First-principles data

PBEsol run on Cr3MnAs4 (P2/m, no. 10) finished: ⟨dNN⟩ (Mn site, 8-fold coordination) = 2.536 Å